DFT results

PET-OMat-S (machine-learned potential) predicts that Ti₂Al₃ (I4/mmm, no. 139) has a lowest zone-centre optic mode frequency (negative when imaginary) of 146.5 cm⁻¹. GGA-PBEsol predicts that CaAsP₂ (P-1, no. 2) (remark: doubtful: it relaxed to a cell whose proportions differ from the given one's by over 8%) has a lowest zone-centre optic mode frequency (negative when imaginary) of 68.27 cm⁻¹, a ⟨ε∞⟩ of 14.91 and a directionally averaged long-wavelength refractive index of 3.861. PET-OMat-S (machine-learned potential) predicts that Ti₂Ru₂In (P4/mbm, no. 127) has a lowest zone-centre optic mode frequency (negative when imaginary) of -75.75 cm⁻¹. GFN1-xTB (tight binding) gives CdPb₄Te₅ (I4/mmm, no. 139) a lowest zone-centre optic mode frequency (negative when imaginary) of 19.98 cm⁻¹.